Calculated properties

LAK with a full core hole on r2SCAN geometries gives an O atom (of a hydroxyl; neighbours Ga at 1.98 Å (which has 5 O), In at 2.21 Å (5 O), In at 2.54 Å (6 O); H at 0.975 Å; 0.98 Å from the defect) at interstitial H (charge +1; as a hydroxyl; nearest metals Ga at 2.5 Å, In at 2.7 Å, In at 2.8 Å, Ga at 3.1 Å and In at 3.1 Å) in amorphous InGaZnO4 (1 eV broadening, energy scale calibrated to ZnO's measured peak) (remark: not checked against measurements; a learned potential made the glass) a peak cross-section of the O K-edge absorption (1st of 2 peaks) of 1.86 Mb and a peak cross-section of the O K-edge absorption (2nd of 2 peaks) of 0.40 Mb.